First-principles data

Q: What does DFT-r2SCAN give for N at interstitial positions of the Σ5 (210)[001] symmetric tilt grain boundary in fcc Cu (uniaxial tensile strain along the GB normal at 0 K with fixed transverse dimensions, one nitrogen atom per 0.14 nm² of GB, bicrystal of 30 sites, 3.6 Å wide at its narrowest, 12 Å between GBs) (remark: not checked against measurements; the boundary with N gave way in part first, so it may depend much on the loading steps)?
A: The change in the ideal tensile strength from the clean boundary's is -12.6 %.